Calculations on SiNH6F (space group R3m) with vdW-DF3-opt1 (remark: without LO-TO splitting) yield a highest zone-center phonon of 2823 cm-1.